amorphous HfO<sub>2</sub> with 6.7 OH groups/nm², O atom (in CO2; bonded to C, and to Hf of the surface) of reacted CO2 (turned into CHO3 (with OH from the slab, on Hf)), coverage 0.84 per nm²
functional: r²SCAN ΔSCF on r²SCAN+rVV10 geometries
remark: its lab check passed, but had no case like this; one small patch, and a learned potential made the glass; other products may be lower
BE(O 1s) relative to E<sub>vac</sub> of the surface prior to adsorption (single-line experimental calibration): 536.27 eV
O 1s core-level shift with respect to the substrate line: 1.92 eV
initial-state component of the O 1s binding energy shift with respect to the substrate line: 0.77 eV
relaxation contribution to the O 1s chemical shift with respect to the substrate peak: 1.15 eV

LiLaBi2 (P4/nmm), r2SCAN structure
functional: r²SCAN + SOC + Boltzmann transport with a constant relaxation time
remark: the same calculation in r2SCAN missed its lab check on Hall coefficients for a constant mean free path; without dispersion, so weakly bound layers or chains may lie too far apart; so anisotropic that a polycrystal's value can lie far from the mean
normal Hall coefficient at 295 K (low field along a, negative for n-type conduction): -104 ×10⁻¹⁰ m³/C
R<sub>H</sub> (ordinary, B → 0, B ∥ c, T = 295 K, negative if electron-like): -6.97 ×10⁻¹⁰ m³/C
directional mean of the ordinary Hall coefficient for ω<sub>cτ</sub> ≪ 1 at 295 K (R<sub>H</sub> < 0 for electrons): -71.4 ×10⁻¹⁰ m³/C

Si-I, N at an interstitial site (N<sub>i</sub>), charge 0, spin 1/2, about Cs symmetry, nucleus: N with 3 Si at 1.73 to 1.78 Å, part of the defect, 1.73 Å from the atom with the most spin
functional: HSE06
remark: rough, as it's sensitive to the k-mesh
smallest-magnitude principal value of the ¹⁴N hyperfine tensor: 4.08 MHz
intermediate-magnitude principal value of the ¹⁴N hyperfine tensor: 4.27 MHz
A(¹⁴N) principal value (largest in magnitude): 7.47 MHz
part of the ¹⁴N hyperfine constant a<sub>iso</sub> due to core-electron spin polarization: -0.69 MHz

amorphous InGaZnO4 of low density (5.53 g/cm³), O atom (bonded to 2 In, 1 Ga and 2 Zn; to 1 In, 1 Ga and 2 Zn without the defect; 2.54 Å from the defect) at an O vacancy holding one H (charge +1; as H on metal; the missing O was bonded to 3 In and 1 Ga; nearest metals Ga at 1.9 Å, In at 2.3 Å, In at 2.4 Å, In at 2.5 Å and In at 3.0 Å)
functional: LAK on r²SCAN geometries
remark: such values missed their lab check; a learned potential made the glass
¹⁷O NMR quadrupolar coupling parameter C_Q: 0.76 MHz

polar orthorhombic HfO<sub>2</sub> (S.G. 29, Pca21), 1.56% O site vacancies, uncompensated, (001) film at 0% biaxial strain, Hf32O63 cell
functional: r2SCAN
remark: not checked against measurements
direction-averaged clamped-strain static permittivity: 21.7
clamped out-of-plane dielectric constant of the film (static): 22.0
average ion-clamped dielectric constant ε<sub>∞</sub>: 4.87
clamped static relative permittivity along a (long axis): 19.3
clamped static relative permittivity along b: 23.7
clamped static relative permittivity along the polar axis c: 22.0

cubic InP (No. 216), substitutional Fe on the In site (Fe<sub>In</sub>), charge -1, 4 unpaired electrons, no free-carrier scattering, 1e20 defects/cm³
functional: r²SCAN + T-matrix and Boltzmann transport
remark: this method missed its lab check on dopants that give free carriers; the defect's scattering is probably a little low; leaves out scattering by the defect's spin or reorientation
average phonon-defect scattering rate at 0.5 THz due to force-constant changes only: 0.016 ns⁻¹
average phonon-defect scattering rate at 1 THz due to force-constant changes only: 0.35 ns⁻¹
average phonon-defect scattering rate at 1.5 THz due to force-constant changes only: 2.4 ns⁻¹
average phonon-defect scattering rate at 2 THz due to force-constant changes only: 14 ns⁻¹
average phonon-defect scattering rate at 3 THz due to force-constant changes only: 12 ns⁻¹

orthorhombic IrPdB (No. 43), r2SCAN structure, axes c < a < b
functional: r2SCAN
ρλ along the a axis at constant λ: 14.4 ×10⁻¹⁶ Ω m²
ρ₀λ product along b (constant mean free path approximation): 25.5 ×10⁻¹⁶ Ω m²
(ρ₀λ)_c, constant mean free path: 14.3 ×10⁻¹⁶ Ω m²
ρλ product (constant mean free path, from the direction-averaged conductivity): 16.8 ×10⁻¹⁶ Ω m²

a shorted capacitor of tetragonal (P4mm) BaTiO3 (001) between Ni-ended NiAl(001) electrodes, 17 cation planes thick, ending in BaO, CsCl-type NiAl strained to fit the film, abrupt single-domain model
functional: RPBE on r²SCAN+rVV10 geometries
remark: the same calculation in r2SCAN+rVV10 missed its lab check; includes any change in the interface's bonding
switching-induced shift of the electron injection barrier (P away from minus toward the electrode): 0.21 eV

Ti–O bond scission on electron attachment to gas-phase TiO giving Ti⁻ and neutral O
functional: r²SCAN-D4//ωB97X-D3(BJ)
remark: not checked against measurements
thermodynamic threshold (T = 0 K): 6.83 eV

isolated system of one neutral manganese atom and one neutral platinum atom, lowest electronic state found, relative to the separate atoms
functional: scalar-relativistic Hartree-Fock
remark: not checked against measurements
potential energy of interaction with the atoms 0.7 Å apart: 731.4 eV
potential energy of interaction with the atoms 0.8 Å apart: 417.2 eV
potential energy of interaction with the atoms 0.9 Å apart: 247.8 eV

the reaction O2* → 2 O* on Ru(0001) precovered with 2.9 tmm per nm², 1.02 nm² cell, tmm: trimethylenemethane
functional: harmonic transition-state theory on rev-vdW-DF2
remark: this method missed its lab check on clean surfaces' barriers; any barrier to entering the layer is left out; no saddle, as the path falls straight to the products
log₁₀ of the reaction probability per gas-surface collision at 300 °C, without blocking by the layer: 0.0

(101)[010] STGB in rutile SnO<sub>2</sub>
functional: PBEsol
remark: from thin grains and few k-points, so it can be tenths of an eV off
topmost occupied level with respect to the bulk VBM: -0.07 eV
lowest empty level relative to the bulk CBM: -0.03 eV

clean Si(001)-2×1, strained by −1.5% in its plane, reaction Pb (adatom) + Si (top layer) → Pb (top layer) + Si (adatom) (an adatom's exchange into the top layer), 2.29 nm² cell
functional: rev-vdW-DF2//r²SCAN+rVV10
remark: not checked against measurements; a higher saddle may lie on the way; a structure isn't fully relaxed
forward reaction barrier, E<sub>a</sub>,fwd: 1.32 eV
reverse activation barrier E<sub>a</sub>(rev): 0.94 eV

β-ZrF4(100), reaction Zr* + 4 F* + 2 pyridine(g) → Zr vacancy + ZrF4(py)2(g) (py = pyridine) at a top Zr atom (originally bonded to 6 F), 1.54 nm² cell
functional: ωB97M-V//r²SCAN+rVV10
remark: not checked against measurements
ΔE<sub>overall</sub> per atom removed: 1.33 eV

the gas-phase reaction TiH(OEt)3 → Ti(OEt)2 + EtOH
functional: ωB97M(2)//PBE0-D3(BJ)
remark: not checked against measurements
298 K reaction enthalpy: 274.2 kJ/mol

the reaction CHC* → C2* + H* on Mo(321)
functional: harmonic transition-state theory on RPBE//rev-vdW-DF2
lg(k<sub>fwd</sub>/s⁻¹) at 200 °C: 6.1
lg(k<sub>fwd</sub>/s⁻¹) at 300 °C: 7.3
lg(k<sub>fwd</sub>/s⁻¹) at 400 °C: 8.2
common logarithm of the rate constant of the back reaction in s⁻¹ per site, at 300 °C and unit coverages: 4.1

gas-phase fragmentation of ReCl⁺ to Cl⁺ and neutral Re
functional: ωB97M-V//ωB97X-D3(BJ)
remark: not checked against measurements; includes a large, rough spin-orbit shift
fragmentation energy at 0 K: 8.23 eV

dissociation of adsorbed BHCl<sub>2</sub> into adsorbed BHCl and Cl on W(110)
functional: RPBE//rev-vdW-DF2
remark: not checked against measurements
reaction energy relative to isolated adsorbed species, without coadsorbate interactions: -0.89 eV

gas-phase dissociative ionization e⁻ + ZnEt(SMe) → ZnEt + SMe⁺ + 2 e⁻
functional: PBE0-D3(BJ)//ωB97X-D3(BJ)
remark: not checked against measurements
thermodynamic threshold (T = 0 K): 12.36 eV

CF<sub>3</sub>C(O)<sub>2</sub>CHC(CF<sub>3</sub>)O/Rh(111)
functional: r²SCAN+rVV10//rev-vdW-DF2
remark: the same calculation in rev-vdW-DF2 missed its lab check; the slab's lower magnetic state isn't used
energy of formation from H<sub>2</sub>O(g), CH<sub>4</sub>(g), HF(g) and H<sub>2</sub>(g): 9.55 eV

cubic Mo<sub>3</sub>Al (No. 223), (210) surface plane, outer planes as cut: Al/Mo/AlMo4/Mo at depths of 0.0/0.6/1.1/1.7 Å
functional: RPBE//rev-vdW-DF2
remark: not checked against measurements
WF: 4.20 eV

P substituting for Ni at the Σ5 (210)[001] symmetric tilt grain boundary in CsCl-type NiAl, 5.45 solute atoms per nm²
functional: LAK + Landauer transport
remark: the same calculation in r2SCAN missed its lab check on pure metals' clean boundaries; the solute changed the boundary's structure; may not be converged
ΔRA relative to the clean boundary: 0.919 fΩ m²
area-normalized resistance: 1.77 fΩ m²
R̄: 64.2 %
Landauer G/A: 0.3628 ×10¹⁵ S/m²

the reactant complex of the gas-phase reaction Si(CH3)3(OCH3) + cyclo[OSiH2OSiH2] → Si(CH3)3(OSiH2OSiH2OCH3), singlet; second reactant: a molecular model of a siloxane ring of two Si; surface modeled: silica
functional: r²SCAN-D4//ωB97X-D3(BJ)
remark: not checked against measurements
ΔH_298 with respect to the isolated reactants: -28.6 kJ/mol

polar orthorhombic Hf<sub>0.5</sub>Zr<sub>0.5</sub>O<sub>2</sub> (space group 29) with cation-site Y at 6.25% and compensating O vacancies on 1.56% of the O sublattice, (111) film at +2% biaxial strain, one quasi-random Hf15Zr15Y2O63 cell
functional: PBEsol
remark: not checked against measurements
calculated band gap E<sub>g</sub> (counting any defect levels): 3.45 eV

bare Al(111) with adsorbed AlMe2Cl, coverage 0.91 per nm², intact
functional: r²SCAN+rVV10
remark: some Bader basins are ill defined
Q<sub>Bader</sub>(adsorbate), net: -0.38 e

amorphous oxide of In and Zn in the atomic ratio 5:1, O atom (bonded to 3 In at 2.09 to 2.13 Å), defect-free, quenched sample 1
functional: LAK on r²SCAN geometries
remark: such values missed their lab check; a learned potential made the glass
¹⁷O NMR quadrupolar coupling parameter C_Q: 4.77 MHz

h-BN (P63/mmc), Pd on B's site
functional: DD-RSH-CAM
nearest-neighbour Pd–N distance, charge state +1: 1.88 Å
palladium displacement from the lattice site in the +1 charge state: 1.04 Å
nearest-neighbour Pd–N distance, charge state 0: 1.87 Å
palladium displacement from the lattice site in the 0 charge state: 1.18 Å
nearest-neighbour Pd–N distance, charge state -1: 2.01 Å
palladium displacement from the lattice site in the -1 charge state: 1.20 Å

free-standing (112) slab of tetragonal (P42/nmc) ZrO<sub>2</sub> with 8 cation layers, indexed on a 3.6 × 3.6 × 5.2 Å cell, with 1 × (O added as a peroxide) on each face per 37 Å² cell
functional: r²SCAN+rVV10
remark: not checked against measurements
Δd_1,2/d<sub>bulk</sub> (cation layers counted from the surface, average of both surfaces): -14.6 %
Δd_2,3/d<sub>bulk</sub> (cation layers counted from the surface, average of both surfaces): 6.3 %
Δd_3,4/d<sub>bulk</sub> (cation layers counted from the surface, average of both surfaces): 1.2 %
Δd_4,5/d<sub>bulk</sub> (cation layers counted from the surface, average of both surfaces): -2.6 %

Me-amd* + NH<sub>3</sub>* → HMe-amd* + NH<sub>2</sub>* on the Ir(111) surface, HMe-amd: N,N'-dimethylacetamidine, Me-amd: N,N'-dimethylacetamidinate
functional: rev-vdW-DF2
transition-state N–H bond length for the bond being broken: 1.40 Å
forming N-H bond distance at the TS: 1.24 Å
TS imaginary mode frequency with a frozen slab (absolute value): 1014 cm-1
net charge on the adsorbate at the saddle point (Bader partitioning): -0.44 e
zero-point energy contribution to the forward activation barrier: -0.15 eV

non-crystalline In–Ga–Zn oxide with [In]:[Ga]:[Zn] = 1:2:1, O atom (bonded to 1 In and 2 Zn; 3.29 Å from the defect) at an O vacancy (charge +2; the missing O was bonded to 2 Ga and 1 Zn; nearest metals Zn at 2.1 Å, Ga at 2.7 Å, Ga at 2.9 Å, Ga at 3.3 Å and Ga at 3.3 Å)
functional: LAK on r²SCAN geometries
remark: such values missed their lab check; a learned potential made the glass; includes a lasting rearrangement of the glass
¹⁷O NMR quadrupolar coupling parameter C_Q: 4.51 MHz

TiN(111) surface with a full O monolayer at bulk-continuation N sites, one in three O present as O-H, reaction OH* + aniline → NHPh* + H2O, 0.93 nm² cell
functional: r²SCAN+rVV10
zero-point energy difference between the transition state and the separated reactants: 0.03 eV

reaction Ta((CH3)3CNH)(NH2)* → Ta((CH3)3CNH2)(NH)* on N-terminated ε-TaN(10-11)
functional: rev-vdW-DF2
transition-state N–H bond length for the bond being broken: 1.33 Å
forming N-H bond distance at the TS: 1.35 Å
TS imaginary mode frequency with a frozen slab (absolute value): 1400 cm-1
net charge on the adsorbate at the saddle point (Bader partitioning): 0.27 e
zero-point energy contribution to the forward activation barrier: -0.14 eV